DFT results

Task: estimate the DFT-HSE06 result for neutral interstitial Mg (Mg_i) in Mg2Cd3S4Te (R3m) (40 atoms per supercell, pure elements as reference).
Answer: defect formation enthalpy ΔHf 2.54 eV